We ran r²SCAN on TiNi5Cu2(100) (#139) (9.0 Å thick layer) and found that its surface energy is 2.37 J/m².
When the (110) surface of Y5AuCu4 (P4/mmm) (9.8 Å film) is calculated with HSEsol (remark: doubtful: it includes the strain energy of another functional's geometry), the surface energy is 1.19 J/m².
When the (001) surface of YLF (lithium yttrium fluoride) (10.7 Å thick layer) is calculated with PBEsol, the surface energy is 0.71 J/m².
When the (100) surface of Ti5In2Sn (I4/mmm) (6.2 Å film) is calculated with SevenNet-0 (machine-learned potential), the surface energy is 1.35 J/m².
We ran r2SCAN+SOC on InAl4As4Sb(11-20) (#160) (4.1 Å thick layer) (remark: doubtful: it includes the strain energy of another functional's geometry) and found that its surface energy is 0.57 J/m².
We ran HSE06 on Rh2Pd3(10-11) (#166) (9.4 Å thick layer) (remark: doubtful: it includes the strain energy of another functional's geometry) and found that its surface energy is 1.81 J/m².
When the (100) surface of Pd3S (Cmcm) (3.7 Å film) is calculated with PBEsol, the surface energy is 1.62 J/m².
When TiMnRhCo(110) (#216) (6.3 Å thick layer) is calculated with MACE-MPA-0 (machine-learned potential), the surface energy is 1.94 J/m².
When Sc3Au2Ga4(001) (#12) (7.3 Å thick layer) is calculated with SG4 (remark: doubtful: it includes the strain energy of another functional's geometry), the surface energy is 1.26 J/m².
When Zr5Mo(110) (#123) (7.0 Å thick layer) is calculated with PBEsol, the surface energy is 1.69 J/m².
When LaHfNbN3(100) (#11) (5.6 Å thick layer) is calculated with HSE06 (remark: doubtful: it includes the strain energy of another functional's geometry), the surface energy is 1.95 J/m².
We ran optB88-vdW on ZnInNO(010) (#26) (11.6 Å thick layer) (remark: doubtful: it includes the strain energy of another functional's geometry) and found that its surface energy is 1.80 J/m².
When Ba2Sr3Pd(100) (#71) (4.4 Å thick layer) is calculated with HSE06 (remark: doubtful: it includes the strain energy of another functional's geometry), the surface energy is 0.44 J/m².
We ran rigid-ion Morse (force field) on NiGeO3(0001) (#148) (4.5 Å thick layer) and found that its surface energy is 1.19 J/m².
We ran HSE06 on NiSeS(001) (#198) (5.7 Å thick layer) (remark: doubtful: it includes the strain energy of another functional's geometry) and found that its surface energy is -0.28 J/m².
When Au6Ag5Sn(010) (#12) (4.4 Å thick layer) is calculated with r²SCAN, the surface energy is 1.04 J/m².
When WPt5Zn4(110) (#123) (3.9 Å thick layer) is calculated with r²SCAN, the surface energy is 1.98 J/m².
We ran vdW-DF3-opt2 on CaBi2O4(001) (#12) (18.3 Å thick layer) (remark: doubtful: it includes the strain energy of another functional's geometry) and found that its surface energy is 0.34 J/m².
We ran PBEsol on La2NiGaSi2(100) (#44) (8.3 Å thick layer) and found that its surface energy is 1.37 J/m².
When Ni3Si4(010) (#12) (9.0 Å thick layer) is calculated with PET-OMat-S (machine-learned potential), the surface energy is 1.59 J/m².
We ran N12 on YSc5P6(010) (#12) (11.3 Å thick layer) (remark: doubtful: it includes the strain energy of another functional's geometry) and found that its surface energy is 1.59 J/m².
We ran HSE06 on La3AuGa3Ge2(10-10) (#189) (12.6 Å thick layer) (remark: doubtful: it includes the strain energy of another functional's geometry) and found that its surface energy is 0.80 J/m².
When Ba4Sr2Ca3(001) (#12) (9.9 Å thick layer) is calculated with HSE06 (remark: doubtful: it includes the strain energy of another functional's geometry), the surface energy is 0.33 J/m².
When HgZn3SSe3(010) (#8) (6.0 Å thick layer) is calculated with PET-MAD-S 1.6 (machine-learned potential), the surface energy is 0.41 J/m².